3C-SiC (space group F-43m) with 0.926% of the Si atoms replaced by Ge (4.5×10²⁰ cm⁻³), periodically doped with neutral impurities, r2SCAN cell parameters from before doping, excluding SOC
functional: TASK on r2SCAN geometries
remark: not checked against measurements
conduction band velocity normalized to the undoped band's at the level one electron per dopant would reach (corrected for the dopant array's band folding): 1
spectral weight of the unfolded conduction band at the level corresponding to one electron per dopant: 100 %
Ge character of the conduction band at the Fermi level corresponding to one electron per dopant: 0.7 %
CB weight on replaced host atom (undoped, at EF for n = N_dopant): 0.6 %

asymmetric 48.9° grain boundary (1 -4 0)/(-10 -2 7) (Σ51) in L12 Al3Li
functional: LAK + Landauer transport
remark: the same calculation in r2SCAN missed its lab check on pure metals' clean boundaries; a form of nearly equal energy has another resistance
RA product: 0.944 fΩ m²
electron reflection coefficient R (mean): 46.0 %
Landauer–Büttiker conductance per unit area: 0.4868 ×10¹⁵ S/m²

ring fragment cyclo[CCCHCHCH] adsorbed on the Al-terminated Al3Ti(110) facet
functional: optB88-vdW//rev-vdW-DF2
remark: the same calculation in rev-vdW-DF2 missed its lab check
formation energy ΔEf with respect to gaseous CH4 and H2: 5.79 eV

Pt-doped W(100) (one substitutional dopant, site 4.6 Å below the surface)
functional: rev-vdW-DF2
height h of Pt above the top atoms of the bare surface: -4.67 Å
off-centre displacement of the platinum atom: 0.04 Å
d_min(Pt–W): 2.76 Å
net charge on platinum (Bader partitioning): -1.15 e
maximum host-atom displacement: 0.07 Å

InGaZnO4 in a low-density amorphous state at 5.24 g/cm³, O atom (bonded to 1 Ga and 2 Zn at 1.79 to 1.96 Å), undefected host, quenched structure no. 1
functional: r2SCAN meta-GGA
remark: such values missed their lab check; a learned potential made the glass; the sign means little, as η is near 1
¹⁷O C_Q: 4.73 MHz
ηQ: 0.99

breakup of surface-bound CHCHCCHC into surface-bound CHCCCHC and H fragments on (021)-oriented, Si-terminated C49 TiSi2 (crystal axes chosen so that a < c < b)
functional: r2SCAN+rVV10//rev-vdW-DF2
remark: not checked against measurements; the surface itself rearranges
reaction energy at infinite separation of the adsorbed species: 0.56 eV

a-In2O3, O atom (bonded to 4 In; 2.83 Å from the defect) (the higher in coupling of 2 such) at an O vacancy holding one H (charge +1; as H on metal; the missing O was bonded to 4 In; nearest metals In at 1.9 Å, In at 2.2 Å, In at 2.3 Å, In at 2.5 Å and In at 3.7 Å)
functional: LAK on r2SCAN geometries
remark: such values missed their lab check; a learned potential made the glass; the sign means little, as η is near 1
¹⁷O C_Q: 2.66 MHz

amorphous In-Ga-Zn-O (In:Ga:Zn = 1:1:2), In atom (neighbours O at 2.02, 2.08, 2.11, 2.14 and 2.57 Å; nearest metal Zn at 3.06 Å; 5.0 Å from the defect) at an O vacancy (charge +1; the missing O was bonded to 2 In and 1 Ga; nearest metals In at 2.1 Å, Ga at 2.5 Å, In at 2.6 Å, Zn at 3.1 Å and In at 4.0 Å)
functional: LAK on r2SCAN geometries
remark: a learned potential made the glass; this form is never the stable one in HSE06
s-like net spin within the atom's PAW radius: 0.001 electrons
on-site p spin magnetisation within the PAW radius: 0.000 electrons
local d spin magnetization in the PAW sphere: 0.000 electrons

the aqueous cleavage of the Si-Br bond of SiH(SiH3)2-Br (a cluster model of silicon after a halogen's etch) by HF, 3 further explicit waters, etchant at 1 mol/L, direct path with no adduct
functional: ωB97M-V/SMD//B3LYP-D4
remark: this method missed its lab check; the change with temperature is unreliable; rough, as its top isn't a saddle
Δ‡G at 80 °C (greatest increase from the reactants or any preceding local minimum): 38.3 kJ mol⁻¹
log10 of the Eyring rate constant per bond (s⁻¹) at 80 °C and 1 M etchant: 7.2

the reaction (EtCp)* → cyclo[C(CHCH3)CHCHCHCH]* + H* on Ir(211)
functional: harmonic transition-state theory on rev-vdW-DF2
remark: this method missed its lab check on barriers; the barrier may be too low, as DFT didn't follow the whole path
log10 of the rate constant of the forward reaction in s⁻¹ at 200 °C: 9.8
log10 of the rate constant of the forward reaction in s⁻¹ at 300 °C: 10.3
log10 of the rate constant of the forward reaction in s⁻¹ at 400 °C: 10.7
log10 of the backward rate constant in site⁻¹ s⁻¹ at 300 °C and unit coverages: 4.8

gas-phase reaction Mo(N(CH3)2)4 + cyclo[CH2SiH2CH2SiH2] → Mo(CH2SiH2CH2SiH2N(CH3)2)(N(CH3)2)3, second reactant: a molecular model of a carbosilane ring of two Si; surface modeled: a low-k organosilicate
functional: ωB97X-D3(BJ)
Hirshfeld (stockholder) charge of molybdenum in the product: 0.62 e
Hirshfeld charge q(Si) at the product's reaction site: 0.35 e

transition state of the gas-phase addition Nb((CH3)3CN)(N(CH3)2)3 + NH3 → Nb((CH3)3CNH)(N(CH3)2)3(NH2), singlet PES
functional: ωB97X-D3(BJ)
absolute value of the imaginary frequency: 1527 1/cm
niobium–hydrogen interatomic distance for the additional bond joining the reactants: 2.15 Å
bond order (Mayer) of the additional Nb···H bonding interaction between the reactants: 0.18
Σq_Hirshfeld (atoms of reactant 1): 0.14 e

otherwise H-covered Si(110), reaction SiCl2(g) → SiCl2* (addition to dangling bonds; the Si atom bridges the two sites) at two bonded surface atoms (bare Si and bare Si), 1.25 nm² cell
functional: r2SCAN+rVV10
remark: not checked against measurements
energy of reaction, from isolated reactants to product: -2.43 eV

gas-phase dissociative electron attachment e⁻ + PhCHO → C7H5O (SMILES O=[C]c1ccccc1) + H⁻, parent molecule: benzaldehyde
functional: ωB97M-V//ωB97X-D3(BJ)
remark: not checked against measurements
thermochemical reaction threshold ΔE(0 K): 3.08 eV

layered hexagonal ZnO, held flat, in-plane lattice fixed to that of wurtzite (0001) at -3% biaxial strain
functional: DFT-LDA
remark: not checked against measurements
a: 3.092 Å
c-axis lattice constant: 5.066 Å

two-atom system of uncharged N and Sb in free space, lowest electronic state found, unrestricted calculation
functional: scalar-relativistic CCSD(T)
remark: unlike r2SCAN's
Nα − Nβ at R = 1 Å: 0.00

interstitial B at the Σ3 (112)[1-10] symmetric tilt grain boundary in CsCl-type RhAl, most stable interstitial site, one solute atom per 0.87 nm²
functional: r2SCAN meta-GGA
remark: not checked against measurements
E_segr vs interstitial solute in bulk RhAl (<0 = bound): -2.35 eV

RhH(PF3)2(ads) → RhH(PF3)(ads) + PF3(ads) on Rh(111)
functional: harmonic transition-state theory on rev-vdW-DF2
remark: this method missed its lab check on barriers; a bond is so stretched that an adsorbate may be little more than its pieces; a ligand is bound by another atom than usual
log10 of the rate constant of the forward reaction in s⁻¹ at 200 °C: 12.0
log10 of the rate constant of the forward reaction in s⁻¹ at 300 °C: 12.1
log10 of the rate constant of the forward reaction in s⁻¹ at 400 °C: 12.2

gaseous HNC, name: hydrogen isocyanide
functional: binary-encounter-Bethe (BEB) theory on Hartree-Fock orbitals with an ωB97M-V threshold
σ_max (total electron-impact ionization): 3.64 Å²

free-standing (-101) slab of monoclinic (P21/c) ZrO2 with 4 cation layers, no adsorbates
functional: HSE06 on r2SCAN+rVV10 geometries
remark: not checked against measurements; the film left that phase as it relaxed, and what it became depends on the search; the k-mesh can miss a band edge
two-surface average ionization energy (IE): 7.30 eV
E_vac − E_CBM averaged over both faces: 1.96 eV
computed band-gap energy (counting any surface states): 5.35 eV

dissociation of adsorbed MoOI4 into MoOI3* and I* on Si-terminated Mo3Si(110)
functional: rev-vdW-DF2
remark: this method puts whole depositions too far uphill
reaction energy at infinite separation of the adsorbed species: -1.14 eV

(10-14) facet of CoCl2, reaction Co* + 2 Cl* + 2 CH3CN(g) → Co vacancy + CoCl2(CH3CN)2(g) at a top Co atom (originally bonded to 5 Cl), surface unit cell of 1.49 nm²
functional: rev-vdW-DF2//r2SCAN+rVV10
remark: not checked against measurements
overall reaction energy, normalized per atom removed: 0.34 eV

bare Mo(110) versus amorphous Si3N4 with 4.3 NH2 and 4.3 NH per nm², initial uptake of tetrakis(dimethylamido)molybdenum after the inhibitor acetylacetone (enol) (100 Pa; a full layer wherever it stays), precursor at 10 Pa
functional: transition-state theory on r2SCAN+rVV10 (no better than guessing on published processes)
remark: this method missed its lab check on sticking probabilities; first steps on ideal surfaces, not a film's selectivity; one patch of a glass that a learned potential made; the reference surface relaxed to a lower form; the slab has a lower form; this approach missed its lab check on selectivity; uptake on Mo(110) may be too high
log10[uptake rate on Mo(110) / uptake rate on Si3N4] at 150 °C: -22.0
log10[uptake rate on Mo(110) / uptake rate on Si3N4] at 250 °C: -18.2
log10[uptake rate on Mo(110) / uptake rate on Si3N4] at 350 °C: -15.7

surface step AlH2(acac)* → AlH2* + acac* on the Cu(111) surface, acac: acetylacetonate
functional: harmonic transition-state theory on optB88-vdW//rev-vdW-DF2
remark: the same calculation in rev-vdW-DF2 missed its lab check on barriers; only an estimate, as no saddle converged; further bonds break past the saddle
log10 of the rate constant of the forward reaction in s⁻¹ at 200 °C: -7.4
log10 of the rate constant of the forward reaction in s⁻¹ at 300 °C: -3.8
log10 of the rate constant of the forward reaction in s⁻¹ at 400 °C: -1.2
log10 of the backward rate constant in site⁻¹ s⁻¹ at 300 °C and unit coverages: 11.7
log10 of the reactive uptake coefficient per gas-surface collision at T = 300 °C: -9.7